At the HSE06 on r²SCAN geometries level, an O atom (bonded to 1 Ga and 2 Zn; 3.85 Å from the defect) at interstitial H (charge -1; as a hydroxyl; nearest metals Zn at 2.4 Å, Zn at 2.4 Å, Ga at 2.6 Å, In at 2.9 Å and In at 3.5 Å) in amorphous InGaZnO4 of low density (5.24 g/cm³) (remark: such values missed their lab check; a learned potential made the glass; it may ionize in a larger cell; metals trap two of the electrons, and in HSE06 such forms are almost never as stable as charge +1) shows a quadrupole coupling C_Q of ¹⁷O of 5.44 MHz.